Q: What does r2SCAN meta-GGA give for Ni2MnGe (I4/mmm)?
A: The maximum local magnetic moment is 3.66 Bohr magnetons, the μ_0M is 1.17 T, the magnitude of the spin polarization at the Fermi level is 6 % and the energy by which FM order is favored over the best competing order is 37 meV per magnetic atom.

Q: What does r2SCAN meta-GGA give for V5O4(PO4)2 (P-1)?
A: The maximum local magnetic moment is 1.62 Bohr magnetons, the μ_0M is 0.00 T and the energy by which FM order is favored over the best competing order is -86 meV per magnetic atom.